At the r2SCAN (VASP) level, Zn_Ga at the (110) APB in cubic gallium phosphide in F-43m, #216 (after in-plane rigid-body translation from the ideal structure, charge state -1, relative to the same site in the bulk) (remark: not checked against measurements; the reference site may not be converged) shows an E_seg (0.9 Å from the fault midplane, coordinated by 3 P + 1 Ga) of 0.249 eV, a site energy at 2.9 Å from the fault center with 4 P neighbors of -0.068 eV, a site energy at 4.9 Å from the fault center with 4 P neighbors of 0.016 eV and a site energy at 6.8 Å from the fault center with 4 P neighbors of -0.029 eV.